[HSEsol] orthorhombic InGaAl2P4 (Amm2, No. 38), under biaxial strain of +1% in the (001) plane, other dimensions fixed: calculated energy gap = 2.1 eV
[PBEsol] Na2CaCl4 (Cmmm): formation energy from the elements = -2.1 eV per atom
[HSE06] trigonal V2CuCS2 (P3m1, No. 156): formation energy from the elements = -0.7 eV per atom
[MACE-MPA-0 (machine-learned potential)] CrSi (P213) (remark: without LO-TO splitting): maximum zone-center phonon frequency (no LO-TO splitting) = 414 cm-1
[r2SCAN] monoclinic Y2SnTe4 (C2/m, No. 12): average volume per atom = 36 Å³/atom
[PBEsol] monoclinic YSc2In3TeS5 (Cm, No. 8): Hill shear modulus = 16.53 GPa, Young's modulus E in the Hill approximation = 40.87 GPa, maximum zone-centre vibrational frequency of the computational cell = 301.0 cm-1, ν (Hill average) = 0.236, polycrystalline longitudinal sound velocity = 3.245 km/s, speed of sound (shear waves, polycrystal) = 1.908 km/s
[r2SCAN] orthorhombic TiPdCu2 (Pmmn, No. 59), at the lattice parameters of TiPdAu2: λep = 0.540, electronic mean free path at room temperature = 3.213 nm
[r2SCAN+D3(BJ)] rhombohedral MgSc2SiO6 (R-3, No. 148): formation energy from the elements = -3.4 eV per atom